First-principles data

intermetallic Fe₅Pt₃Ni₄ (Pm, No. 6), (001) biaxial strain, ε = +2.4%; MACE-MPA-0 (machine-learned potential); E(ε) − E(0) 15.05 meV per atom; mean in-plane stress σ∥ (positive = tensile) 7.665 GPa
Ge₂NBr (Pmn2₁, No. 31), constrained to the Ge₂NCl lattice; DFT (LDA) (remark: doubtful: the gap is so narrow that the bands may be inverted); me* 0.27 m_0
intermetallic TaPtAl₂ (Pmc2₁, No. 26), uniaxial [001] strain of +2%, laterally clamped; DFT (PBEsol); ⟨dNN⟩ 2.725 Å; minimum distance from Ta to its nearest neighbors 2.756 Å; longest Ta–neighbour distance in the first coordination sphere 2.996 Å
Si6GeSn5 (P3m1), -1% biaxial strain in the (0001) plane; hybrid DFT (HSE06) (remark: doubtful: the step to a band edge, which was taken from another method's bands, may not hold here); computed energy band gap 0.00 eV